First-principles data

[transition-state theory on r2SCAN+rVV10] clean (0001) surface of ruthenium, reaction [C4H11O3Si]H* + Ru(EtCp)2 → [C4H11O3Si]Ru(EtCp)* + EtCpH (Ru(EtCp)2 = bis(ethylcyclopentadienyl)ruthenium) at a full inhibitor layer of butyltrihydroxysilane (bound by Si(nBu)(OH)3 → SiC4H11O3* + ½ H2; 5.1 per nm²), 1.57 nm² cell, gas at 10 Pa (remark: not checked against measurements; from a constrained structure, not a true saddle; the final products' energy is unknown; with estimated vibrations): log10 of the site-normalised net rate (s⁻¹) at 150 °C, parallel reactions not considered = -50.6, log10 of the site-normalised net rate (s⁻¹) at 250 °C, parallel reactions not considered = -41.3, log10 of the site-normalised net rate (s⁻¹) at 350 °C, parallel reactions not considered = -34.9